Calculations on CH3OH(ads) → CH3(ads) + OH(ads) on Ru(0001) at a 1,3-cyclohexadiene precoverage of 1.9 nm⁻² (1.59 nm² cell, chd: 1,3-cyclohexadiene) with rev-vdW-DF2 (remark: a structure isn't fully relaxed) yield a C-O distance in the transition state (breaking bond) of 2.44 Å, a magnitude of the transition state's imaginary frequency (rigid slab) of 244 cm-1, a net Bader charge on the adsorbate in the transition state of -0.51 e and a zero-point correction to the forward barrier of -0.20 eV.